Calculated properties

Task: estimate the Boltzmann equation in the hybrid HSE06, with Sr's mass set to 232 result for tetragonal O8 Sr1 Th1 V2 (I-4, No. 82) (temperature: 300, mass of: Sr, mass: 232.0).
Answer: mean lattice thermal conductivity at 300 K by the Boltzmann equation in HSE06, with one element's mass changed 3.25 W/(m K), lattice thermal conductivity in its best direction at 300 K by the Boltzmann equation in HSE06, with one element's mass changed 3.50 W/(m K), lattice thermal conductivity in its worst direction at 300 K by the Boltzmann equation in HSE06, with one element's mass changed 2.74 W/(m K), ratio of the best direction's lattice thermal conductivity to the worst's at 300 K by the Boltzmann equation in HSE06, with one element's mass changed 1.28, mean lattice thermal conductivity with one isotope of each element at 300 K by the Boltzmann equation in HSE06, with one element's mass changed 3.25 W/(m K) and mean width of the phonons, as a share of their frequency, at 300 K by the Boltzmann equation in HSE06, with one element's mass changed 2.28 %

Task: estimate the Boltzmann equation in the hybrid HSE06, with Ge's mass set to 58.7 result for monoclinic Ca1 Co2 Ge1 O6 (C2/m, No. 12) (temperature: 300, mass of: Ge, mass: 58.7).
Answer: mean lattice thermal conductivity at 300 K by the Boltzmann equation in HSE06, with one element's mass changed 23.27 W/(m K), lattice thermal conductivity in its best direction at 300 K by the Boltzmann equation in HSE06, with one element's mass changed 31.93 W/(m K), lattice thermal conductivity in its worst direction at 300 K by the Boltzmann equation in HSE06, with one element's mass changed 7.13 W/(m K), ratio of the best direction's lattice thermal conductivity to the worst's at 300 K by the Boltzmann equation in HSE06, with one element's mass changed 4.48, mean lattice thermal conductivity with one isotope of each element at 300 K by the Boltzmann equation in HSE06, with one element's mass changed 23.94 W/(m K) and mean width of the phonons, as a share of their frequency, at 300 K by the Boltzmann equation in HSE06, with one element's mass changed 0.70 %

Q: What does Boltzmann equation in the hybrid HSE06, with Al's mass set to 52 give for trigonal Al1 Ge1 O3 (P-31m, No. 162) (temperature: 300, mass of: Al, mass: 52.0)?
A: The mean lattice thermal conductivity at 300 K by the Boltzmann equation in HSE06, with one element's mass changed is 40.58 W/(m K), the lattice thermal conductivity in its best direction at 300 K by the Boltzmann equation in HSE06, with one element's mass changed is 46.27 W/(m K), the lattice thermal conductivity in its worst direction at 300 K by the Boltzmann equation in HSE06, with one element's mass changed is 29.21 W/(m K), the ratio of the best direction's lattice thermal conductivity to the worst's at 300 K by the Boltzmann equation in HSE06, with one element's mass changed is 1.58, the mean lattice thermal conductivity with one isotope of each element at 300 K by the Boltzmann equation in HSE06, with one element's mass changed is 41.47 W/(m K) and the mean width of the phonons, as a share of their frequency, at 300 K by the Boltzmann equation in HSE06, with one element's mass changed is 0.76 %.

Task: estimate the Boltzmann equation in the hybrid HSE06, with Sn's mass set to 72.6 result for rutile tin(IV) oxide (temperature: 300, mass of: Sn, mass: 72.6).
Answer: mean lattice thermal conductivity at 300 K by the Boltzmann equation in HSE06, with one element's mass changed 50.39 W/(m K), lattice thermal conductivity in its best direction at 300 K by the Boltzmann equation in HSE06, with one element's mass changed 66.44 W/(m K), lattice thermal conductivity in its worst direction at 300 K by the Boltzmann equation in HSE06, with one element's mass changed 42.36 W/(m K), ratio of the best direction's lattice thermal conductivity to the worst's at 300 K by the Boltzmann equation in HSE06, with one element's mass changed 1.57, mean lattice thermal conductivity with one isotope of each element at 300 K by the Boltzmann equation in HSE06, with one element's mass changed 52.31 W/(m K) and mean width of the phonons, as a share of their frequency, at 300 K by the Boltzmann equation in HSE06, with one element's mass changed 0.68 %

Task: estimate the Boltzmann equation in the hybrid HSE06, with Rh's mass set to 27 result for MgRh2S4 (Fd-3m) (temperature: 300, mass of: Rh, mass: 27.0).
Answer: mean lattice thermal conductivity at 300 K by the Boltzmann equation in HSE06, with one element's mass changed 30.22 W/(m K), lattice thermal conductivity in its best direction at 300 K by the Boltzmann equation in HSE06, with one element's mass changed 30.22 W/(m K), lattice thermal conductivity in its worst direction at 300 K by the Boltzmann equation in HSE06, with one element's mass changed 30.22 W/(m K), ratio of the best direction's lattice thermal conductivity to the worst's at 300 K by the Boltzmann equation in HSE06, with one element's mass changed 1.00, mean lattice thermal conductivity with one isotope of each element at 300 K by the Boltzmann equation in HSE06, with one element's mass changed 30.76 W/(m K) and mean width of the phonons, as a share of their frequency, at 300 K by the Boltzmann equation in HSE06, with one element's mass changed 0.52 %

Q: What does Boltzmann equation in the hybrid HSE06, with Al's mass set to 10.8 give for tetragonal aluminum orthotantalate (I41md, No. 109) (temperature: 300, grain: 20, mass of: Al, mass: 10.8)?
A: The mean lattice thermal conductivity at 300 K by the Boltzmann equation in HSE06, with one element's mass changed is 12.49 W/(m K), the lattice thermal conductivity in its best direction at 300 K by the Boltzmann equation in HSE06, with one element's mass changed is 12.79 W/(m K), the lattice thermal conductivity in its worst direction at 300 K by the Boltzmann equation in HSE06, with one element's mass changed is 11.90 W/(m K), the ratio of the best direction's lattice thermal conductivity to the worst's at 300 K by the Boltzmann equation in HSE06, with one element's mass changed is 1.07, the mean lattice thermal conductivity with one isotope of each element at 300 K by the Boltzmann equation in HSE06, with one element's mass changed is 12.50 W/(m K) and the mean width of the phonons, as a share of their frequency, at 300 K by the Boltzmann equation in HSE06, with one element's mass changed is 1.99 %.

Task: estimate the Boltzmann equation in the hybrid HSE06, with B's mass set to 28.1 result for zircon-type NbBO4 (temperature: 300, mass of: B, mass: 28.1).
Answer: mean lattice thermal conductivity at 300 K by the Boltzmann equation in HSE06, with one element's mass changed 38.66 W/(m K), lattice thermal conductivity in its best direction at 300 K by the Boltzmann equation in HSE06, with one element's mass changed 48.10 W/(m K), lattice thermal conductivity in its worst direction at 300 K by the Boltzmann equation in HSE06, with one element's mass changed 33.95 W/(m K), ratio of the best direction's lattice thermal conductivity to the worst's at 300 K by the Boltzmann equation in HSE06, with one element's mass changed 1.42, mean lattice thermal conductivity with one isotope of each element at 300 K by the Boltzmann equation in HSE06, with one element's mass changed 39.10 W/(m K) and mean width of the phonons, as a share of their frequency, at 300 K by the Boltzmann equation in HSE06, with one element's mass changed 0.63 %

Q: What does Boltzmann equation in the hybrid HSE06, with B's mass set to 69.7 give for tetragonal As1 B2 P1 (I-42d, No. 122) (temperature: 300, mass of: B, mass: 69.7)?
A: The mean lattice thermal conductivity at 300 K by the Boltzmann equation in HSE06, with one element's mass changed is 113.72 W/(m K), the lattice thermal conductivity in its best direction at 300 K by the Boltzmann equation in HSE06, with one element's mass changed is 114.89 W/(m K), the lattice thermal conductivity in its worst direction at 300 K by the Boltzmann equation in HSE06, with one element's mass changed is 113.13 W/(m K), the ratio of the best direction's lattice thermal conductivity to the worst's at 300 K by the Boltzmann equation in HSE06, with one element's mass changed is 1.02, the mean lattice thermal conductivity with one isotope of each element at 300 K by the Boltzmann equation in HSE06, with one element's mass changed is 144.20 W/(m K) and the mean width of the phonons, as a share of their frequency, at 300 K by the Boltzmann equation in HSE06, with one element's mass changed is 0.20 %.

Task: estimate the Boltzmann equation in the hybrid HSE06, with Sc's mass set to 79 result for hexagonal H1 Sc1 Se1 (P-6m2, No. 187) (temperature: 300, grain: 20, mass of: Sc, mass: 79.0).
Answer: mean lattice thermal conductivity at 300 K by the Boltzmann equation in HSE06, with one element's mass changed 26.96 W/(m K), lattice thermal conductivity in its best direction at 300 K by the Boltzmann equation in HSE06, with one element's mass changed 32.79 W/(m K), lattice thermal conductivity in its worst direction at 300 K by the Boltzmann equation in HSE06, with one element's mass changed 24.05 W/(m K), ratio of the best direction's lattice thermal conductivity to the worst's at 300 K by the Boltzmann equation in HSE06, with one element's mass changed 1.36, mean lattice thermal conductivity with one isotope of each element at 300 K by the Boltzmann equation in HSE06, with one element's mass changed 32.39 W/(m K) and mean width of the phonons, as a share of their frequency, at 300 K by the Boltzmann equation in HSE06, with one element's mass changed 0.31 %

Task: estimate the Boltzmann equation in the hybrid HSE06, with Tl's mass set to 39 result for triclinic Ba1 La1 O9 Si3 Tl1 (P-1, No. 2) (temperature: 300, mass of: Tl, mass: 39.0).
Answer: mean lattice thermal conductivity at 300 K by the Boltzmann equation in HSE06, with one element's mass changed 0.90 W/(m K), lattice thermal conductivity in its best direction at 300 K by the Boltzmann equation in HSE06, with one element's mass changed 1.02 W/(m K), lattice thermal conductivity in its worst direction at 300 K by the Boltzmann equation in HSE06, with one element's mass changed 0.81 W/(m K), ratio of the best direction's lattice thermal conductivity to the worst's at 300 K by the Boltzmann equation in HSE06, with one element's mass changed 1.25, mean lattice thermal conductivity with one isotope of each element at 300 K by the Boltzmann equation in HSE06, with one element's mass changed 0.90 W/(m K) and mean width of the phonons, as a share of their frequency, at 300 K by the Boltzmann equation in HSE06, with one element's mass changed 4.49 %

Task: estimate the Boltzmann equation in the hybrid HSE06, with Mg's mass set to 4 result for niningerite (magnesium monosulfide) (temperature: 300, mass of: Mg, mass: 4.0).
Answer: mean lattice thermal conductivity at 300 K by the Boltzmann equation in HSE06, with one element's mass changed 33.61 W/(m K), lattice thermal conductivity in its best direction at 300 K by the Boltzmann equation in HSE06, with one element's mass changed 33.61 W/(m K), lattice thermal conductivity in its worst direction at 300 K by the Boltzmann equation in HSE06, with one element's mass changed 33.61 W/(m K), ratio of the best direction's lattice thermal conductivity to the worst's at 300 K by the Boltzmann equation in HSE06, with one element's mass changed 1.00, mean lattice thermal conductivity with one isotope of each element at 300 K by the Boltzmann equation in HSE06, with one element's mass changed 35.61 W/(m K) and mean width of the phonons, as a share of their frequency, at 300 K by the Boltzmann equation in HSE06, with one element's mass changed 2.89 %

Task: estimate the Boltzmann equation in the hybrid HSE06, with Al's mass set to 69.7 result for orthorhombic Al3 Ga4 Ge14 P7 (Pmm2, No. 25) (temperature: 300, mass of: Al, mass: 69.7).
Answer: mean lattice thermal conductivity at 300 K by the Boltzmann equation in HSE06, with one element's mass changed 34.89 W/(m K), lattice thermal conductivity in its best direction at 300 K by the Boltzmann equation in HSE06, with one element's mass changed 42.64 W/(m K), lattice thermal conductivity in its worst direction at 300 K by the Boltzmann equation in HSE06, with one element's mass changed 27.82 W/(m K), ratio of the best direction's lattice thermal conductivity to the worst's at 300 K by the Boltzmann equation in HSE06, with one element's mass changed 1.53, mean lattice thermal conductivity with one isotope of each element at 300 K by the Boltzmann equation in HSE06, with one element's mass changed 37.97 W/(m K) and mean width of the phonons, as a share of their frequency, at 300 K by the Boltzmann equation in HSE06, with one element's mass changed 0.55 %

Task: estimate the Boltzmann equation in the hybrid HSE06, with Li's mass set to 1 result for half-Heusler LiAlGe (temperature: 300, mass of: Li, mass: 1.0).
Answer: mean lattice thermal conductivity at 300 K by the Boltzmann equation in HSE06, with one element's mass changed 29.72 W/(m K), lattice thermal conductivity in its best direction at 300 K by the Boltzmann equation in HSE06, with one element's mass changed 29.72 W/(m K), lattice thermal conductivity in its worst direction at 300 K by the Boltzmann equation in HSE06, with one element's mass changed 29.72 W/(m K), ratio of the best direction's lattice thermal conductivity to the worst's at 300 K by the Boltzmann equation in HSE06, with one element's mass changed 1.00, mean lattice thermal conductivity with one isotope of each element at 300 K by the Boltzmann equation in HSE06, with one element's mass changed 32.20 W/(m K) and mean width of the phonons, as a share of their frequency, at 300 K by the Boltzmann equation in HSE06, with one element's mass changed 0.71 %

Task: estimate the Boltzmann equation in the hybrid HSE06, with K's mass set to 6.9 result for tetragonal potassium yttrium tetrafluoride (P4/mmm, No. 123) (temperature: 300, mass of: K, mass: 6.9).
Answer: mean lattice thermal conductivity at 300 K by the Boltzmann equation in HSE06, with one element's mass changed 5.02 W/(m K), lattice thermal conductivity in its best direction at 300 K by the Boltzmann equation in HSE06, with one element's mass changed 6.30 W/(m K), lattice thermal conductivity in its worst direction at 300 K by the Boltzmann equation in HSE06, with one element's mass changed 2.47 W/(m K), ratio of the best direction's lattice thermal conductivity to the worst's at 300 K by the Boltzmann equation in HSE06, with one element's mass changed 2.55, mean lattice thermal conductivity with one isotope of each element at 300 K by the Boltzmann equation in HSE06, with one element's mass changed 5.02 W/(m K) and mean width of the phonons, as a share of their frequency, at 300 K by the Boltzmann equation in HSE06, with one element's mass changed 4.60 %

Task: estimate the Boltzmann equation in the hybrid HSE06, with Tl's mass set to 55.9 result for chalcopyrite TlAgS2 (temperature: 300, mass of: Tl, mass: 55.9).
Answer: mean lattice thermal conductivity at 300 K by the Boltzmann equation in HSE06, with one element's mass changed 1.45 W/(m K), lattice thermal conductivity in its best direction at 300 K by the Boltzmann equation in HSE06, with one element's mass changed 1.62 W/(m K), lattice thermal conductivity in its worst direction at 300 K by the Boltzmann equation in HSE06, with one element's mass changed 1.37 W/(m K), ratio of the best direction's lattice thermal conductivity to the worst's at 300 K by the Boltzmann equation in HSE06, with one element's mass changed 1.18, mean lattice thermal conductivity with one isotope of each element at 300 K by the Boltzmann equation in HSE06, with one element's mass changed 1.46 W/(m K) and mean width of the phonons, as a share of their frequency, at 300 K by the Boltzmann equation in HSE06, with one element's mass changed 3.80 %

Q: What does Boltzmann equation in the hybrid HSE06, with B's mass set to 27 give for monoclinic B1 Be2 O6 V1 (C2, No. 5) (temperature: 300, grain: 20, mass of: B, mass: 27.0)?
A: The mean lattice thermal conductivity at 300 K by the Boltzmann equation in HSE06, with one element's mass changed is 21.72 W/(m K), the lattice thermal conductivity in its best direction at 300 K by the Boltzmann equation in HSE06, with one element's mass changed is 24.66 W/(m K), the lattice thermal conductivity in its worst direction at 300 K by the Boltzmann equation in HSE06, with one element's mass changed is 17.51 W/(m K), the ratio of the best direction's lattice thermal conductivity to the worst's at 300 K by the Boltzmann equation in HSE06, with one element's mass changed is 1.41, the mean lattice thermal conductivity with one isotope of each element at 300 K by the Boltzmann equation in HSE06, with one element's mass changed is 21.90 W/(m K) and the mean width of the phonons, as a share of their frequency, at 300 K by the Boltzmann equation in HSE06, with one element's mass changed is 1.00 %.

Q: What does Boltzmann equation in the hybrid HSE06, with Cu's mass set to 27 give for CuAlSi2As4 (I-4) (temperature: 300, mass of: Cu, mass: 27.0)?
A: The mean lattice thermal conductivity at 300 K by the Boltzmann equation in HSE06, with one element's mass changed is 50.36 W/(m K), the lattice thermal conductivity in its best direction at 300 K by the Boltzmann equation in HSE06, with one element's mass changed is 51.98 W/(m K), the lattice thermal conductivity in its worst direction at 300 K by the Boltzmann equation in HSE06, with one element's mass changed is 47.11 W/(m K), the ratio of the best direction's lattice thermal conductivity to the worst's at 300 K by the Boltzmann equation in HSE06, with one element's mass changed is 1.10, the mean lattice thermal conductivity with one isotope of each element at 300 K by the Boltzmann equation in HSE06, with one element's mass changed is 50.61 W/(m K) and the mean width of the phonons, as a share of their frequency, at 300 K by the Boltzmann equation in HSE06, with one element's mass changed is 0.51 %.

Q: What does Boltzmann equation in the hybrid HSE06, with Y's mass set to 138.9 give for monoclinic La1 O4 Y1 (Cm, No. 8) (temperature: 300, mass of: Y, mass: 138.9)?
A: The mean lattice thermal conductivity at 300 K by the Boltzmann equation in HSE06, with one element's mass changed is 7.08 W/(m K), the lattice thermal conductivity in its best direction at 300 K by the Boltzmann equation in HSE06, with one element's mass changed is 8.03 W/(m K), the lattice thermal conductivity in its worst direction at 300 K by the Boltzmann equation in HSE06, with one element's mass changed is 5.84 W/(m K), the ratio of the best direction's lattice thermal conductivity to the worst's at 300 K by the Boltzmann equation in HSE06, with one element's mass changed is 1.38, the mean lattice thermal conductivity with one isotope of each element at 300 K by the Boltzmann equation in HSE06, with one element's mass changed is 7.08 W/(m K) and the mean width of the phonons, as a share of their frequency, at 300 K by the Boltzmann equation in HSE06, with one element's mass changed is 2.16 %.

Task: estimate the Boltzmann equation in the hybrid HSE06, with Si's mass set to 9 result for tetragonal beryllium silicon nitride (P-4m2, No. 115) (temperature: 300, mass of: Si, mass: 9.0).
Answer: mean lattice thermal conductivity at 300 K by the Boltzmann equation in HSE06, with one element's mass changed 466.71 W/(m K), lattice thermal conductivity in its best direction at 300 K by the Boltzmann equation in HSE06, with one element's mass changed 523.07 W/(m K), lattice thermal conductivity in its worst direction at 300 K by the Boltzmann equation in HSE06, with one element's mass changed 353.98 W/(m K), ratio of the best direction's lattice thermal conductivity to the worst's at 300 K by the Boltzmann equation in HSE06, with one element's mass changed 1.48, mean lattice thermal conductivity with one isotope of each element at 300 K by the Boltzmann equation in HSE06, with one element's mass changed 479.71 W/(m K) and mean width of the phonons, as a share of their frequency, at 300 K by the Boltzmann equation in HSE06, with one element's mass changed 0.11 %

Task: estimate the Boltzmann equation in the hybrid HSE06, with Na's mass set to 85.5 result for Na2PtO2 (Immm) (temperature: 300, mass of: Na, mass: 85.5).
Answer: mean lattice thermal conductivity at 300 K by the Boltzmann equation in HSE06, with one element's mass changed 11.75 W/(m K), lattice thermal conductivity in its best direction at 300 K by the Boltzmann equation in HSE06, with one element's mass changed 24.13 W/(m K), lattice thermal conductivity in its worst direction at 300 K by the Boltzmann equation in HSE06, with one element's mass changed 5.50 W/(m K), ratio of the best direction's lattice thermal conductivity to the worst's at 300 K by the Boltzmann equation in HSE06, with one element's mass changed 4.38, mean lattice thermal conductivity with one isotope of each element at 300 K by the Boltzmann equation in HSE06, with one element's mass changed 11.79 W/(m K) and mean width of the phonons, as a share of their frequency, at 300 K by the Boltzmann equation in HSE06, with one element's mass changed 1.64 %

Q: What does Boltzmann equation in the hybrid HSE06, with Hf's mass set to 118.7 give for cubic Hf1 O3 Ra1 (Pm-3m, No. 221) (temperature: 300, mass of: Hf, mass: 118.7)?
A: The mean lattice thermal conductivity at 300 K by the Boltzmann equation in HSE06, with one element's mass changed is 11.20 W/(m K), the lattice thermal conductivity in its best direction at 300 K by the Boltzmann equation in HSE06, with one element's mass changed is 11.20 W/(m K), the lattice thermal conductivity in its worst direction at 300 K by the Boltzmann equation in HSE06, with one element's mass changed is 11.20 W/(m K), the ratio of the best direction's lattice thermal conductivity to the worst's at 300 K by the Boltzmann equation in HSE06, with one element's mass changed is 1.00, the mean lattice thermal conductivity with one isotope of each element at 300 K by the Boltzmann equation in HSE06, with one element's mass changed is 11.23 W/(m K) and the mean width of the phonons, as a share of their frequency, at 300 K by the Boltzmann equation in HSE06, with one element's mass changed is 1.70 %.

Task: estimate the Boltzmann equation in the hybrid HSE06, with Ga's mass set to 27 result for calcite-type gallium orthoborate (temperature: 300, mass of: Ga, mass: 27.0).
Answer: mean lattice thermal conductivity at 300 K by the Boltzmann equation in HSE06, with one element's mass changed 25.91 W/(m K), lattice thermal conductivity in its best direction at 300 K by the Boltzmann equation in HSE06, with one element's mass changed 26.21 W/(m K), lattice thermal conductivity in its worst direction at 300 K by the Boltzmann equation in HSE06, with one element's mass changed 25.77 W/(m K), ratio of the best direction's lattice thermal conductivity to the worst's at 300 K by the Boltzmann equation in HSE06, with one element's mass changed 1.02, mean lattice thermal conductivity with one isotope of each element at 300 K by the Boltzmann equation in HSE06, with one element's mass changed 26.36 W/(m K) and mean width of the phonons, as a share of their frequency, at 300 K by the Boltzmann equation in HSE06, with one element's mass changed 0.83 %

Task: estimate the Boltzmann equation in the hybrid HSE06, with C's mass set to 72.6 result for magnesite (magnesium carbonate) (R-3c, No. 167) (temperature: 300, grain: 20, mass of: C, mass: 72.6).
Answer: mean lattice thermal conductivity at 300 K by the Boltzmann equation in HSE06, with one element's mass changed 12.63 W/(m K), lattice thermal conductivity in its best direction at 300 K by the Boltzmann equation in HSE06, with one element's mass changed 13.57 W/(m K), lattice thermal conductivity in its worst direction at 300 K by the Boltzmann equation in HSE06, with one element's mass changed 10.76 W/(m K), ratio of the best direction's lattice thermal conductivity to the worst's at 300 K by the Boltzmann equation in HSE06, with one element's mass changed 1.26, mean lattice thermal conductivity with one isotope of each element at 300 K by the Boltzmann equation in HSE06, with one element's mass changed 12.78 W/(m K) and mean width of the phonons, as a share of their frequency, at 300 K by the Boltzmann equation in HSE06, with one element's mass changed 1.36 %

Q: What does Boltzmann equation in the hybrid HSE06, with Pt's mass set to 72.6 give for triclinic Cu1 F6 Pt1 (P-1, No. 2) (temperature: 300, mass of: Pt, mass: 72.6) (remark: without scattering by spins)?
A: The mean lattice thermal conductivity at 300 K by the Boltzmann equation in HSE06, with one element's mass changed is 3.12 W/(m K), the lattice thermal conductivity in its best direction at 300 K by the Boltzmann equation in HSE06, with one element's mass changed is 3.98 W/(m K), the lattice thermal conductivity in its worst direction at 300 K by the Boltzmann equation in HSE06, with one element's mass changed is 2.16 W/(m K), the ratio of the best direction's lattice thermal conductivity to the worst's at 300 K by the Boltzmann equation in HSE06, with one element's mass changed is 1.84, the mean lattice thermal conductivity with one isotope of each element at 300 K by the Boltzmann equation in HSE06, with one element's mass changed is 3.12 W/(m K) and the lattice thermal conductivity along a at 300 K by the Boltzmann equation in HSE06, with one element's mass changed is 3.16 W/(m K).